Computed values

4H-SiC, complex formed by a Si-on-C antisite defect and a Si-on-C antisite defect, 4H polytype, charge +1, spin 1/2, on the hexagonal site of C and the hexagonal site of C, about Cs symmetry, nucleus: C with 4 Si at 1.81 to 1.92 Å, 3.21 Å from the atom with the most spin | DD-PBE0 on HSE06 geometries | ¹³C isotropic hyperfine parameter a_iso 0.73 MHz | anisotropic ¹³C HFC A_aniso (A∥ = A_iso + 2A_aniso) 2.70 MHz | spin density integrated over the atom's Voronoi cell 0.022 electrons